DFT results

Q: What does DFT-HSE06 give for the point defect Se_Te (next to 4 Ba and 2 La) in LaBaTe2 (P4/mmm) (1 out of 16)?
A: The substitution energy E_sub is -0.5 eV.

Q: What does SOGGA11 give for Ni substituting for Al (site 1 of 3) in Ca2Pt3CuAl4 (C222) (1 in 12) (remark: doubtful: it includes the strain energy of another functional's geometry)?
A: The substitution energy E_sub is 1.4 eV.

Task: estimate the DFT-r2SCAN result for Pb substituting for As (site 2 of 2) in Cs2As3 (Fmmm) (1 in 18).
Answer: substitution energy E_sub 0.8 eV

Q: What does DFT-HSE06 give for Mo substituting for Zr (5-fold site) in Zr4N3 (P-1) (1 in 16) (remark: doubtful: it includes the strain energy of another functional's geometry)?
A: The substitution energy E_sub is 3.2 eV.

Task: estimate the PET-OMat-S (machine-learned potential) result for Pb substituting for Sn (site 2 of 3) in Ca2RhIr3Sn4 (C222) (1 in 12).
Answer: substitution energy E_sub 1.0 eV

Q: What does DFT (LDA) give for As substituting for S (site 1 of 2) in ZrS2 (P63mc) (1 in 16) (remark: doubtful: it includes the strain energy of another functional's geometry)?
A: The substitution energy E_sub is 2.7 eV.

Q: What does DFT (LDA) give for the point defect Lu_Sn in SnHgCu2Te4 (I-42m) (1 out of 4) (remark: doubtful: it includes the strain energy of another functional's geometry)?
A: The substitution energy E_sub is -1.5 eV.

Task: estimate the DFT-r2SCAN result for the point defect Cd_In (next to 3 As and 1 P) in ordered In0.4Ga0.6P0.2As0.8 (Cm) (1 out of 6).
Answer: substitution energy E_sub 0.9 eV

Q: What does PET-MAD-S 1.6 (machine-learned potential) give for the point defect Hf_Ti in Mo5Ta4Ti (P4/mmm) (1 out of 4)?
A: The substitution energy E_sub is 0.2 eV.

Q: What does DFT-r2SCAN give for Si substituting for Sb (site 4 of 4) in In3AlSb4 (R3m) (1 in 16)?
A: The substitution energy E_sub is 1.2 eV.

Q: What does SevenNet-l3i5 (machine-learned potential) give for the point defect Al_Si (5-fold site) in GaPt4Ca2Si3 (C222) (1 out of 9)?
A: The substitution energy E_sub is -0.1 eV.

Q: What does DFT-r2SCAN give for S substituting for O (site 2 of 4) in Ga2GeO5 (Pnnm) (1 in 20)?
A: The substitution energy E_sub is 3.4 eV.

Task: estimate the vdW-DF-C09 result for Hf substituting for Ca in CaLaIr (Pnma) (1 in 8) (remark: doubtful: it includes the strain energy of another functional's geometry).
Answer: substitution energy E_sub 0.7 eV

Task: estimate the DFT-HSE06 result for the point defect Hf_Ba (site 2 of 3) in Ti4LaBa3O12 (P4/mmm) (1 out of 6) (remark: doubtful: it includes the strain energy of another functional's geometry).
Answer: substitution energy E_sub 3.0 eV

Q: What does DFT-r2SCAN give for the point defect Al_Ge (site 2 of 3) in Ge2Si (C222_1) (1 out of 32)?
A: The substitution energy E_sub is 0.7 eV.

Q: What does optB86b-vdW give for the point defect Si_C in Cr2W2CN3 (P-6m2) (1 out of 4) (remark: doubtful: it includes the strain energy of another functional's geometry)?
A: The substitution energy E_sub is 1.4 eV.

Q: What does DFT-PBEsol give for Cu substituting for Co in CoPtO4 (I41md) (1 in 4) (remark: doubtful)?
A: The substitution energy E_sub is 1.9 eV.

Q: What does PET-OMat-S (machine-learned potential) give for the point defect Ca_Sr in RhSrBaGe (R3m) (1 out of 7)?
A: The substitution energy E_sub is 0.0 eV.

Task: estimate the r2SCAN+rVV10 result for Ca substituting for La in La2NiAl4Ge2 (I4/mmm) (1 in 8).
Answer: substitution energy E_sub 0.4 eV

Q: What does DFT-PBEsol give for the point defect Ni_Ge in Fe3Ge (Pm-3m) (1 out of 8)?
A: The substitution energy E_sub is 0.4 eV.

Task: estimate the DFT-PBEsol result for the point defect Bi_Zr in ordered Zr0.5Ti0.5O2 (P2/c) (1 out of 4).
Answer: substitution energy E_sub 8.0 eV

Task: estimate the PET-MAD-S 1.6 (machine-learned potential) result for the point defect S_C (site 1 of 2) in 4H-carborundum (1 out of 16).
Answer: substitution energy E_sub 2.1 eV

Q: What does PET-OMAD-S (machine-learned potential) give for the point defect Sn_Al in AlYN2 (P-4m2) (1 out of 8)?
A: The substitution energy E_sub is 2.4 eV.

Task: estimate the MACE-MPA-0 (machine-learned potential) result for the point defect Hf_Ti (6-fold site) in Nb3Ti3Si4 (Amm2) (1 out of 9).
Answer: substitution energy E_sub 0.0 eV